First-principles data

## alpha-Ti (space group P63/mmc), averaged over orientations, single crystal with fully diffuse surfaces
RPBE + a Boltzmann size-effect model results
remark: not checked against measurements; the lattice has imaginary phonons at 295 K in one or more functionals
square-wire resistivity at 295 K (5 nm wide): 68.3 μΩ cm
square-wire resistivity at 295 K (10 nm wide): 56.2 μΩ cm
square-wire resistivity at 295 K (20 nm wide): 50.4 μΩ cm
square-wire resistivity at 295 K (50 nm wide): 47.1 μΩ cm

## gaseous Re(OH)2⁺, cation of: dihydroxorhenium
ωB97M-V//ωB97X-D3(BJ) results
remark: a ground state's spin is unsure
ground-state spin multiplicity: 3

## bare Ge(100), with buckled dimers (p(2×2)), Cl atom (bonded to Hf; one of 3 alike) of intact adsorbed HfCl4, coverage 0.78 per nm²
r2SCAN ΔSCF on r2SCAN+rVV10 geometries results
remark: not checked against measurements
core-level Cl 2p3/2 binding-energy shift (relative to Cl bonded to Hf in gaseous HfCl4): -2.82 eV
initial-state part of the Cl 2p3/2 shift (relative to Cl bonded to Hf in gaseous HfCl4): -0.81 eV
final-state (screening) part of the Cl 2p3/2 shift (relative to Cl bonded to Hf in gaseous HfCl4): -2.01 eV

## perovskite-structured LaAlO3, C2/c film in (111) orientation, strained 0% along both in-plane directions
PBEsol results
remark: not checked against measurements
strain energy relative to the stress-free cell: 0.1 meV per formula unit
mean in-plane stress (positive if tensile): 0.3 GPa